DFT results

Formula & System & Functional & Remark & Screening function φ(2 Å) & Screening function φ(2.2 Å) & Screening function φ(2.4 Å) & Screening function φ(2.6 Å) & Screening function φ(2.8 Å) & Screening function φ(3 Å) \\
\hline
beryllium–neon neutral-atom pair in isolation & lowest electronic state found, the interaction energy over the bare nuclei's repulsion & scalar-relativistic r²SCAN & not checked against measurements & 0.00207 & 0.00146 & 0.000970 & 0.000608 & 0.000361 & 0.000200 \\